DFT results

We ran ωB97X-D3(BJ) on gaseous Si(NMe2)2(OiPr) (name: bis(dimethylamido)(isopropoxo)silicon) and found that its vibrational zero-point energy is 7.242 eV.

When gaseous W(CF3)Cl5⁺ (doublet, cation of: pentachloro(trifluoromethyl)tungsten) is calculated with ωB97X-D3(BJ), the vibrational zero-point energy is 0.586 eV.

When gaseous MoO2MeCl (name: chloro(methyl)dioxomolybdenum) is calculated with ωB97X-D3(BJ), the vibrational zero-point energy is 1.196 eV, the lowest vibrational frequency in the harmonic approximation is 131 cm^-1 and the highest harmonic vibrational frequency is 3166 cm^-1.

When gaseous WH3⁺ (quintet, rearranged, cation of: tungsten trihydride) is calculated with ωB97X-D3(BJ) (remark: a ground state's spin is unsure), the vibrational zero-point energy is 0.551 eV.

When gaseous CoS2⁺ (quintet, rearranged, cation of: cobalt disulfide) is calculated with ωB97X-D3(BJ) (remark: a ground state's spin is unsure), the vibrational zero-point energy is 0.078 eV.

When gaseous AlH2(SiMe3)⁺ (doublet, cation of: dihydrido(trimethylsilyl)aluminium) is calculated with ωB97X-D3(BJ), the vibrational zero-point energy is 3.398 eV.

We ran ωB97X-D3(BJ) on gaseous GeH(GeH3)⁻ (doublet, anion of: (germyl)hydridogermanium) and found that its vibrational zero-point energy is 0.759 eV, its lowest vibrational frequency in the harmonic approximation is 158 cm^-1 and its highest harmonic vibrational frequency is 2008 cm^-1.

When gaseous InH2(NMe2)⁺ (doublet, cation of: (dimethylamido)dihydridoindium) is calculated with ωB97X-D3(BJ), the vibrational zero-point energy is 2.529 eV.